Computed values

* Pb3SnTi2O9 [Cmmm, orthorhombic]: mBJ (remark: doubtful) harmonic mean of the directional hole effective masses 0.632 m₀
* GaCu2InO4 [P-3m1, trigonal]: PBE (remark: doubtful) harmonic mean of the directional hole effective masses 3.123 m₀
* TiSiO4 [P2, monoclinic], P = 5 GPa: AM05 (remark: doubtful) harmonic mean of the directional hole effective masses 3.010 m₀
* MgZn2Se3 [Imm2], +4.5% uniaxial strain along [001], other dimensions held: WC harmonic mean of the directional hole effective masses 0.294 m₀, ΔE vs. the undeformed cell 10.72 meV/atom, σ (uniaxial, tension positive) 3.150 GPa
* CuGaW2O8 [P2, monoclinic], -2% uniaxial deformation along [100]: PBE (remark: doubtful) harmonic mean of the directional hole effective masses 3.035 m₀
* YSc2Al2N5 [R3m]: PBE harmonic mean of the directional hole effective masses 0.437 m₀
* Ge5HfN8 [I-4]: PBEsol (remark: doubtful) harmonic mean of the directional hole effective masses 1.005 m₀
* YLuSi2O7 [C2/m, monoclinic], biaxially strained by -0.5% in the (100) plane: r2SCAN harmonic mean of the directional hole effective masses 2.710 m₀, ΔE vs. the undeformed cell 0.568 meV/atom, avg. in-plane stress (+ = tension) -1.102 GPa
* InSbSe3, ultrathin sheet, at the lattice parameters of BiSbSe3: LDA harmonic mean of the directional hole effective masses 0.340 m₀
* Sr2ZnP2 [Ibam, orthorhombic]: PBE+D3 harmonic mean of the directional hole effective masses 0.413 m₀
* KLiTa2O6 [Pmm2]: LDA (remark: doubtful) harmonic mean of the directional hole effective masses 1.707 m₀
* Hf3TiO8 [Pm-3m]: r2SCAN harmonic mean of the directional hole effective masses 0.669 m₀
* NaAuF4 [I4/mcm]: PBE+D3(BJ) (remark: doubtful) harmonic mean of the directional hole effective masses 2.269 m₀
* WMoSe4, ultrathin sheet, biaxial in-plane strain ε = +2%: PBE (remark: doubtful) harmonic mean of the directional hole effective masses 0.709 m₀
* Hf3ZrO8 [P1, triclinic], under +1.5% shear between [010] and [001]: PBEsol (remark: doubtful) harmonic mean of the directional hole effective masses 2.660 m₀
* BaSrZr2O6 [P4/mmm, tetragonal], under +4.5% shear between [100] and [001]: LDA (remark: doubtful) harmonic mean of the directional hole effective masses 1.232 m₀
* LiAlHf2O6 [P4/mmm]: r2SCAN (remark: doubtful) harmonic mean of the directional hole effective masses 1.903 m₀
* CdZn5S3Se3 [P3m1, trigonal], under +1.5% shear between [1-100] and [11-20]: optB88-vdW harmonic mean of the directional hole effective masses 0.316 m₀
* TiRuTe [F-43m, cubic], biaxially strained by +4.5% in the (111) plane: PBE harmonic mean of the directional hole effective masses 0.726 m₀, ΔE vs. the undeformed cell 46.65 meV/atom, avg. in-plane stress (+ = tension) 8.089 GPa
* BaPbZr2O6 [P4/mmm]: mBJ (remark: doubtful) harmonic mean of the directional hole effective masses 1.753 m₀
* CsKBrI [P4mm, tetragonal]: PBEsol+SOC (remark: doubtful) harmonic mean of the directional hole effective masses 1.160 m₀
* CdSiO3 [C2/m, monoclinic], biaxially strained by -1.5% in the (100) plane: PBE (remark: doubtful) harmonic mean of the directional hole effective masses 2.114 m₀, ΔE vs. the undeformed cell 4.478 meV/atom
* TiO2-II, biaxially strained by +1.5% in the (010) plane: GFN1-xTB (tight binding) harmonic mean of the directional hole effective masses 1.048 m₀, ΔE vs. the undeformed cell 3.568 meV/atom, avg. in-plane stress (+ = tension) 4.072 GPa; vs expt.: unstrained TiO2 (anatase, I41/amd): hole mass 0.8 m_e
* Mg3CdZn4O8 [Pm, monoclinic]: r2SCAN harmonic mean of the directional hole effective masses 0.917 m₀